Computed values

Crystal & Space group & Case & Functional & Average hole effective mass (HSE06, no SOC) [m_0] \\
\hline
Al2ZnAs2Te & Cmc21, no. 36 & carriers: holes & HSE06 without spin-orbit coupling, averaged at 300 K, over all directions & 0.60 \\
InCd7P16 & P1, no. 1 & carriers: holes & HSE06 without spin-orbit coupling, averaged at 300 K, over all directions & 1.07 \\